DFT results

| Crystal | Symmetry | Functional | Electric field gradient Vzz at Mg [×10²¹ V/m²] | Asymmetry parameter of the electric field gradient at Mg | Magnitude of the Mg quadrupole coupling constant [MHz] | max. NQR freq. (Mg) [MHz] | Electric field gradient Vzz at Zn [×10²¹ V/m²] | Asymmetry parameter of the electric field gradient at Zn |
|---|---|---|---|---|---|---|---|---|
| MgS3Zn2 | Cmc21 | r2SCAN meta-GGA | 0.121 | 0.09 | 0.580 | 0.174 | 0.092 | 0.38 |